SrRuSn₃ (I4mm) | PET-OMat-S (machine-learned potential) | Voigt–Reuss–Hill shear modulus: 17.24 GPa | Hill Young's modulus EH: 47.15 GPa | C11: 85.28 GPa | C12: 38.60 GPa | C13: 51.40 GPa | C33: 82.14 GPa
CaLi₄Sb₂ (R3̄m) | SevenNet-0 (machine-learned potential) | Voigt–Reuss–Hill shear modulus: 17.57 GPa | Hill Young's modulus EH: 44.84 GPa | VRH Poisson's ratio: 0.276 | polycrystalline longitudinal sound velocity: 4.112 km/s | aggregate shear-wave velocity VS: 2.286 km/s | Debye temperature derived from elastic moduli: 270.6 K
IrAgPtNiAl4 (Pmmm) | PET-OMat-S (machine-learned potential) | Voigt–Reuss–Hill shear modulus: 46.93 GPa | Hill Young's modulus EH: 128.0 GPa | VRH Poisson's ratio: 0.363 | polycrystalline longitudinal sound velocity: 4.763 km/s | aggregate shear-wave velocity VS: 2.207 km/s | Debye temperature derived from elastic moduli: 305.2 K
Hf₃ZrC₃N (Amm2) | PET-MAD-S 1.6 (machine-learned potential) | Voigt–Reuss–Hill shear modulus: 168.7 GPa | Hill Young's modulus EH: 402.4 GPa | VRH Poisson's ratio: 0.193 | polycrystalline longitudinal sound velocity: 6.264 km/s | aggregate shear-wave velocity VS: 3.863 km/s | Debye temperature derived from elastic moduli: 547.7 K
LiCaBN₂ (I4̄m2) | DFT-PBEsol | Voigt–Reuss–Hill shear modulus: 11.98 GPa | Hill Young's modulus EH: 33.84 GPa | C11: 76.66 GPa | C12: 65.17 GPa | C13: 50.17 GPa
Nb₅Mo₄Co (P4/mmm) | SevenNet-l3i5 (machine-learned potential) | Voigt–Reuss–Hill shear modulus: 35.81 GPa | Hill Young's modulus EH: 101.8 GPa | C11: 267.0 GPa | C12: 192.9 GPa | C13: 189.9 GPa | C33: 270.4 GPa
LiNiC₂O₆ (R3̄) | PET-OMat-S (machine-learned potential) | Voigt–Reuss–Hill shear modulus: 37.18 GPa | Hill Young's modulus EH: 91.74 GPa | C11: 159.1 GPa | C12: 40.00 GPa | C13: 13.42 GPa | C33: 91.80 GPa
Ru₂CuAl₆ (C2/c) | MACE-MPA-0 (machine-learned potential) | Voigt–Reuss–Hill shear modulus: 33.36 GPa | Hill Young's modulus EH: 90.29 GPa | highest Γ-point phonon frequency of the simulation cell: 322.3 cm⁻¹ | relative energy E_rel (reference: Immm ordering): 2.734 meV/atom | VRH Poisson's ratio: 0.353 | polycrystalline longitudinal sound velocity: 5.586 km/s
CrNb₂CN₂ (I4/mmm) | PET-OMat-S (machine-learned potential) | Voigt–Reuss–Hill shear modulus: 98.87 GPa | Hill Young's modulus EH: 258.5 GPa | C11: 399.3 GPa | C12: 225.8 GPa | C13: 120.9 GPa | C33: 321.0 GPa
Ga₂NP (Pmn2₁) | SOGGA11 | Voigt–Reuss–Hill shear modulus: 55.99 GPa | Hill Young's modulus EH: 145.5 GPa | VRH Poisson's ratio: 0.299 | theoretical Vickers hardness (Hv, empirical model): 8.455 GPa | polycrystalline longitudinal sound velocity: 6.268 km/s | aggregate shear-wave velocity VS: 3.353 km/s
LaNiGaSi (Cmcm) | MACE-MPA-0 (machine-learned potential) | Voigt–Reuss–Hill shear modulus: 36.64 GPa | Hill Young's modulus EH: 95.07 GPa | VRH Poisson's ratio: 0.297 | polycrystalline longitudinal sound velocity: 4.452 km/s | aggregate shear-wave velocity VS: 2.391 km/s | Debye temperature derived from elastic moduli: 297.2 K
Hg₅ZnS₄TeSe (Pm) | Stillinger-Weber (force field) | Voigt–Reuss–Hill shear modulus: 22.78 GPa | Hill Young's modulus EH: 61.14 GPa | VRH Poisson's ratio: 0.342 | polycrystalline longitudinal sound velocity: 3.563 km/s | aggregate shear-wave velocity VS: 1.746 km/s | Debye temperature derived from elastic moduli: 197.1 K
ordered In₀.₅Al₀.₅P₀.₅Sb₀.₅ (P3m1) | DFT-PBEsol | Voigt–Reuss–Hill shear modulus: 28.63 GPa | Hill Young's modulus EH: 73.89 GPa | C11: 100.5 GPa | C12: 42.13 GPa | C13: 30.66 GPa | C33: 121.6 GPa
MnB (I41/amd) | PET-OMat-S (machine-learned potential) | Voigt–Reuss–Hill shear modulus: 160.6 GPa | Hill Young's modulus EH: 394.7 GPa | C11: 379.2 GPa | C12: 199.5 GPa | C13: 132.8 GPa | C33: 499.1 GPa
Cs2N3Br (P4/mbm) | SevenNet-0 (machine-learned potential) | Voigt–Reuss–Hill shear modulus: 6.20 GPa | Hill Young's modulus EH: 15.68 GPa | C11: 20.65 GPa | C12: 8.27 GPa | C13: 5.30 GPa | C33: 20.78 GPa
Ni5InAs (P4/mmm) | SevenNet-0 (machine-learned potential) | Voigt–Reuss–Hill shear modulus: 36.46 GPa | Hill Young's modulus EH: 101.7 GPa | C11: 200.2 GPa | C12: 139.9 GPa | C13: 145.6 GPa | C33: 180.0 GPa
ordered CsCd₀.₅Zn₀.₅F₃ (Fm3̄m) | PET-MAD-S 1.6 (machine-learned potential) | Voigt–Reuss–Hill shear modulus: 30.74 GPa | Hill Young's modulus EH: 80.30 GPa | C11: 105.9 GPa | C12: 50.55 GPa | C44: 32.99 GPa | VRH Poisson's ratio: 0.306
Mg₃La₃CoPd₂ (P6̄2m) | PET-OMat-S (machine-learned potential) | Voigt–Reuss–Hill shear modulus: 15.08 GPa | Hill Young's modulus EH: 41.48 GPa | C11: 65.51 GPa | C12: 43.08 GPa | C13: 54.51 GPa | C33: 76.06 GPa
TiPtAu₇ (Imm2) | SevenNet-0 (machine-learned potential) (remark: doubtful: it relaxed to a cell whose proportions differ from the given one's by over 8%) | Voigt–Reuss–Hill shear modulus: 15.84 GPa | Hill Young's modulus EH: 45.83 GPa | VRH Poisson's ratio: 0.447 | polycrystalline longitudinal sound velocity: 3.104 km/s | aggregate shear-wave velocity VS: 0.962 km/s | Debye temperature derived from elastic moduli: 125.7 K
TiNAt (Pmmn), lattice fixed to that of HfNAt | r2SCAN+D3(BJ) | Voigt–Reuss–Hill shear modulus: 19.42 GPa | Hill Young's modulus EH: 44.06 GPa | VRH Poisson's ratio: 0.135
Cs₂TeO₄ (cesium tellurate) (I4/mmm) | SevenNet-0 (machine-learned potential) (remark: doubtful: it relaxed to a cell whose proportions differ from the given one's by over 8%) | Voigt–Reuss–Hill shear modulus: 18.98 GPa | Hill Young's modulus EH: 45.13 GPa | C11: 105.6 GPa | C12: 16.83 GPa | C13: 12.83 GPa | C33: 13.90 GPa
Y₂TiIr₃ (P4/mmm) | PET-MAD-S 1.6 (machine-learned potential) | Voigt–Reuss–Hill shear modulus: 58.14 GPa | Hill Young's modulus EH: 154.8 GPa | C11: 230.2 GPa | C12: 107.7 GPa | C13: 109.8 GPa | C33: 267.1 GPa
NaCrSe2 (P-3m1) | DFT-PBEsol | Voigt–Reuss–Hill shear modulus: 30.78 GPa | Hill Young's modulus EH: 77.38 GPa | C11: 106.3 GPa | C12: 34.89 GPa | C13: 28.80 GPa | C33: 83.94 GPa
Co₅PdGe₃ (Amm2) | MACE-MPA-0 (machine-learned potential) | Voigt–Reuss–Hill shear modulus: 61.37 GPa | Hill Young's modulus EH: 164.1 GPa | VRH Poisson's ratio: 0.337 | polycrystalline longitudinal sound velocity: 5.266 km/s | aggregate shear-wave velocity VS: 2.613 km/s | Debye temperature derived from elastic moduli: 374.2 K
MnRh₂Ge₄ (P4/mmm) | SevenNet-l3i5 (machine-learned potential) | Voigt–Reuss–Hill shear modulus: 13.93 GPa | Hill Young's modulus EH: 39.75 GPa | C11: 127.9 GPa | C12: 71.39 GPa | C13: 82.63 GPa | C33: 97.33 GPa
CoNi4Ru2Ge4 (P3m1) | PET-OMat-S (machine-learned potential) | Voigt–Reuss–Hill shear modulus: 40.11 GPa | Hill Young's modulus EH: 111.9 GPa | C11: 255.7 GPa | C12: 172.0 GPa | C13: 125.7 GPa | C33: 241.0 GPa
Mn2Rh3Sb (P-3m1) | PET-OMat-S (machine-learned potential) | Voigt–Reuss–Hill shear modulus: 41.28 GPa | Hill Young's modulus EH: 114.4 GPa | C11: 259.3 GPa | C12: 132.5 GPa | C13: 110.3 GPa | C33: 284.5 GPa
Na₂NiO₃ (C2/m) | MACE-MPA-0 (machine-learned potential) | Voigt–Reuss–Hill shear modulus: 43.82 GPa | Hill Young's modulus EH: 108.9 GPa | VRH Poisson's ratio: 0.242 | polycrystalline longitudinal sound velocity: 5.706 km/s | aggregate shear-wave velocity VS: 3.326 km/s | Debye temperature derived from elastic moduli: 499.0 K
Cs₂SnCl₄I₂ (I4/mmm) | DFT-PBEsol | Voigt–Reuss–Hill shear modulus: 5.25 GPa | Hill Young's modulus EH: 13.59 GPa | C11: 20.50 GPa | C12: 7.31 GPa | C13: 8.92 GPa
ScTi₃Co₈ (R3m) | MACE-MPA-0 (machine-learned potential) | Voigt–Reuss–Hill shear modulus: 60.11 GPa | Hill Young's modulus EH: 161.7 GPa | C11: 261.9 GPa | C12: 135.9 GPa | C13: 123.9 GPa | C33: 271.6 GPa
PtPd₂Cu₉ (P4/mmm) | PET-OMat-S (machine-learned potential) | Voigt–Reuss–Hill shear modulus: 57.56 GPa | Hill Young's modulus EH: 154.2 GPa | C11: 202.5 GPa | C12: 138.9 GPa | C13: 139.4 GPa | C33: 201.6 GPa
Sc₄CoCu₃ (Pmm2) | MACE-MPA-0 (machine-learned potential) | Voigt–Reuss–Hill shear modulus: 23.04 GPa | Hill Young's modulus EH: 62.76 GPa | VRH Poisson's ratio: 0.362 | polycrystalline longitudinal sound velocity: 4.566 km/s | aggregate shear-wave velocity VS: 2.124 km/s | Debye temperature derived from elastic moduli: 274.6 K